DFT results

| Crystal | Symmetry | System | Functional | Remark | Result |
|---|---|---|---|---|---|
| V<sub>3</sub>Mo<sub>3</sub>B<sub>4</sub> | #5 | Nb<sub>V</sub> (6-fold site), substituted fraction x = 1/9 | HSE03 | - | D(E) averaged from about 0.4 eV below to about 0.4 eV above E<sub>F</sub> 0.349 states/eV per atom |
| TiIr2 | Cmmm | - | PET-MAD-S 1.6 (machine-learned potential) | - | bulk modulus B 248 GPa |
| Ti5Ru6Al | Immm | - | HSE12s | - | D(E) averaged from about 0.4 eV below to about 0.4 eV above E<sub>F</sub> 0.235 states/eV per atom |
| RuPt<sub>5</sub>Pd<sub>4</sub> | #123 | - | PBEsol | - | computed bandgap energy 0.0 eV |
| Ag2CuAl | P2/m | neutral Al vacancy, 32-atom cell | PBEsol | - | D(E) averaged from about 0.4 eV below to about 0.4 eV above E<sub>F</sub> 0.290 states/eV per atom |
| WMoRu<sub>6</sub> | #164 | - | PET-OMAD-S (machine-learned potential) | - | single-crystal elastic constant C44 127.5 GPa; Voigt-Reuss-Hill Poisson ratio ν<sub>VRH</sub> 0.299; polycrystalline longitudinal elastic wave velocity v<sub>l</sub> 6.074 km s⁻¹; isotropic aggregate V<sub>S</sub> 3.252 km s⁻¹; elastic Debye temperature θ<sub>D</sub> 450.7 K |
| Sn<sub>2</sub>Pb<sub>3</sub>Se<sub>5</sub>S | #12 | - | HSE06 | - | computed bandgap energy 0.0 eV |
| lithium niobate-type MgTiO<sub>3</sub> | - | - | vdW-DF3-opt1 | - | directional harmonic mean hole mass ⟨1/m<sub>h</sub>*⟩⁻¹ 1.904 m0 |
| La<sub>3</sub>MnRu<sub>5</sub>Sb<sub>6</sub> | #3 | large pair separation | r2SCAN | - | D(E) averaged from about 0.4 eV below to about 0.4 eV above E<sub>F</sub> 0.637 states/eV per atom; spin polarization near the Fermi level -8.22 %; net spin magnetization integrated over the cell 6.987 μ_B; largest local magnetic moment (spin contribution) 3.935 μ_B |
| PdAgSn4 | P4/mmm | - | HSEsol | doubtful | D(E) averaged from about 0.4 eV below to about 0.4 eV above E<sub>F</sub> 0.412 states/eV per atom |
| Ru<sub>2</sub>Al<sub>3</sub> | #139 | Pd<sub>Ru</sub>, substituted fraction x = 1/18 | HSE06 | - | D(E) averaged from about 0.4 eV below to about 0.4 eV above E<sub>F</sub> 0.186 states/eV per atom |
| (100)-oriented MnPtCu<sub>2</sub> surface | #139 | film thickness 5.5 Å | r2SCAN | - | D(E) averaged from about 0.2 eV below to about 0.2 eV above E<sub>F</sub> 0.449 states/eV per atom; spin polarization near the Fermi level -21.61 %; largest local magnetic moment (spin contribution) 4.378 μ_B |